{"formula": "Sb-doped 4H-SiC (P6₃mc, 3.0×10²¹ cm⁻³, 6.25% of C sites substituted)", "case": "charge-neutral periodic doping, hexagonal site bonded to 4 silicon atoms, cell fixed to the undoped r2SCAN lattice, dopant site symmetry 3m, no spin-orbit interaction", "xc": "TASK on r2SCAN geometries", "remark": "not checked against measurements; another form is close in energy, and other methods may prefer it; the valence band edge is ill-defined", "calculated mean energy of the majority-spin Sb p level in the gap (above the valence band edge) [eV]": 1.14, "calculated bottom of the majority-spin Sb p level in the gap (above the valence band edge) [eV]": 0.60, "calculated top of the majority-spin Sb p level in the gap (above the valence band edge) [eV]": 1.89, "occupancy of the majority-spin Sb p level in the band gap [%]": 100, "share on Sb of the majority-spin Sb p level in the gap [%]": 42}